Computed values

SnSb3 (R-3m), Pb substitutional on Sb, 1 of 24 replaced by MACE-MPA-0 (machine-learned potential) → substitution energy E_sub 0.22 eV
NiYF5 (C2/c), (100) face, 8.1-Å-thick slab by LDA+U (remark: not the ground state) → E_vac − E_CBM 5.04 eV
ordered Cd0.8Hg0.2Se0.2Te0.8 (Imm2), (100) face, 9.1-Å-thick slab by rev-vdW-DF2 → E_vac − E_CBM 4.34 eV
NiPtCa2N (P4/mmm), neutral Ca-on-Pt antisite, 30-atom simulation cell, with respect to the elemental phases by vdW-DF (remark: doubtful: it includes the strain energy of another functional's geometry) → formation energy E_f 3.28 eV
AlN (Fm-3m), Mo substituting for Al, 1 in 27 by WC → total spin magnetic moment of the cell 3 Bohr magnetons, maximum spin magnetic moment on a single atom 1.823 Bohr magnetons
RuCaSr2O6 (P21/c), Ir substitutional on Ru, 1 of 4 replaced by DFT (r2SCAN) → substitution energy E_sub 0.50 eV
Cu2AgSrSb2 (P-3m1) by DFT (r2SCAN) → formation energy from the elements -0.35 eV per atom
InAgSe2 (R-3m), P substitutional on In, 1 of 7 replaced by DFT (PBEsol) (remark: doubtful: this method may have relaxed the cell to another structure than the given one) → substitution energy E_sub 1.29 eV
PtIr2 (Cmcm), (001) face, 9.6-Å-thick slab by HLE17 → electron work function 6.22 eV
TlCO2H (Pnna), (001) surface, 5.8 Å film by HISS+SOC → ionisation energy 7.61 eV
Au3Pd2Ca2 (C2/m), (001) face, 12.8-Å-thick slab by r²SCAN+SOC (remark: doubtful: it includes the strain energy of another functional's geometry) → specific surface energy 1.18 J m-2
LaCO (C2/m), As substitutional on C, 1 of 8 replaced by DFT (PBEsol) → lattice parameter a 7.059 angstrom, unit-cell edge length b 3.973 angstrom, lattice parameter c 7.426 angstrom, avg. dopant–NN distance 1.751 angstrom, per-atom volume change ΔV/V_0 3.094 %
Al2CoTi2 (I4mm), neutral vacancy on the Al sublattice (12-fold site), periodic cell with 25 atoms by DFT (r2SCAN) → near-Fermi-level density of states (DOS, window half-width ≈ 0.4 eV) 0.861 states/eV per atom
CoSe2 (Fd-3m), (001) face, 4.8-Å-thick slab by DFT (LDA) (remark: doubtful: it includes the strain energy of another functional's geometry) → specific surface energy 0.52 J m-2
Nb5HfC3N3 (P3m1), neutral C-on-N antisite (site 2 of 3), periodic cell with 48 atoms by vdW-DF3-opt1 → near-Fermi-level density of states (DOS, window half-width ≈ 0.4 eV) 0.349 states/eV per atom
WMo3P6As2 (Cm), O substituting for P (site 2 of 6), 1 in 18 by r²SCAN+D3(BJ) → substitution energy E_sub 0.51 eV
InRuZr (Cmcm), (110) face, 8.1-Å-thick slab by WC → electron work function 3.00 eV
RbH2SeI (Pmma) by hybrid DFT (HSE06) (remark: doubtful: it relaxed to a cell whose proportions differ from the given one's by over 8%) → formation energy from the elements -0.69 eV per atom
AlCsTe2 (I4/mcm), (100) face, 9.0-Å-thick slab by DFT (r2SCAN) → calculated band gap E_g 2.81 eV
GaTiF5 (C2/c), La substitutional on Ti, 1 of 4 replaced by DFT (PBEsol) → substitution energy E_sub -2.63 eV
Sc8SiAs3Te4 (R-3m), neutral Si-on-Te antisite (site 2 of 2), 32-atom simulation cell, with respect to the elemental phases by r²SCAN+SOC (remark: doubtful: it includes the strain energy of another functional's geometry) → formation energy E_f 1.61 eV
Tm, slab cut parallel to the (001) plane, roughly 8 Å in thickness, outermost Tm sites occupied by Zr by HSE03 (remark: doubtful) → magnetic moment 1.11 μB per atom
CuCo2Ti (P4/mmm), neutral vacancy on the Co sublattice, periodic cell with 32 atoms by DFT (PBEsol) → near-Fermi-level density of states (DOS, window half-width ≈ 0.4 eV) 0.793 states/eV per atom, spin polarisation in the vicinity of the Fermi level -44.19 %, total spin magnetic moment of the cell 4.607 Bohr magnetons, maximum spin magnetic moment on a single atom 0.605 Bohr magnetons
Nb3Ti2CN4 (P-6m2) by DFT (r2SCAN) → lattice parameter a 2.958 angstrom, lattice parameter c 14.00 angstrom